DFT results

the aqueous cleavage of the Si-O bond of Si(NH2)(OH)2-OSiH3 (a cluster model of silicon oxynitride) by acid hydrolysis with H3O⁺, 3 further explicit waters, etchant at 1 mol/L, associative path | ωB97M-V/C-PCM//B3LYP-D4 (remark: this method missed its lab check; probably overstates the barrier, as another protonated group would leave first) | overall free-energy barrier ΔG‡ (25 °C, largest climb from the reactants or any earlier minimum): 31.3 kJ/mol | log10 of the per-bond transition state theory rate in s⁻¹ at 25 °C in 1 M etchant: 7.3
bare Cu(111), reaction Hf(MeCp)2Me(OMe) → Hf(MeCp)2(OMe)* + Me* (Hf(MeCp)2Me(OMe) = methoxo(methyl)bis(methylcyclopentadienyl)hafnium) at a full inhibitor layer of acetylacetone (enol) (bound by Hacac → C5H7O2* + ½ H2; 2.7 per nm²), less one molecule per cell,, 1.48 nm² cell | r²SCAN+rVV10 (remark: not checked against measurements; a lower path may exist; from a constrained structure, not a true saddle; the inhibitors move aside, over an unknown barrier) | saddle-point energy relative to the isolated reactants: 0.24 eV | surface reaction barrier starting from the adsorbed state: 1.43 eV | shift of the transition-state energy by the inhibitor, inhibited less uninhibited surface, each at its best site: 0.87 eV
gas-phase ion-pair formation e⁻ + InMe(NMe2)2 → In(NMe2)2⁺ + CH3⁻ + e⁻ | r²SCAN-D4//ωB97X-D3(BJ) (remark: not checked against measurements; a ground state's spin is unsure) | thermochemical threshold at 0 K: 8.93 eV
hydrogen-terminated silicon (111) with one Si-H bond per top-layer atom, etch step (*Si)GeI3 → *SiI + GeI2(g) (GeI2 leaving), 1.15 nm² surface cell | rev-vdW-DF2//r²SCAN+rVV10 (remark: r2SCAN+rVV10 missed its lab check on barriers) | activation energy: 0.79 eV